Calculated properties

When a neutral sulfur-site vacancy (site 2 of 5) in Hg$_{2}$Zn$_{6}$S$_{5}$Se$_{3}$ [R3m] (48-atom supercell, elemental reference states) is calculated with DFT (PBEsol), the defect formation energy is 2.28 eV.